First-principles data

When the reaction O-H* + Hf(NMe2)4 → O-Hf(NMe2)3* + HNMe2 (Hf(NMe2)4 = tetrakis(dimethylamido)hafnium) on β-Si₃N₄(0001) with surface group densities of 6.0 nm⁻² (OH) and 6.0 nm⁻² (NH) (1.50 nm² cell) is calculated with ωB97M-V//r²SCAN+rVV10 (remark: not checked against measurements; the slab has a lower form), the reaction energy with the products still adsorbed, referenced to the separated reactants is -2.01 eV, the reaction energy to the fully separated products, referenced to the separated reactants is -1.68 eV and the desorption energy of the gaseous by-product is 0.33 eV.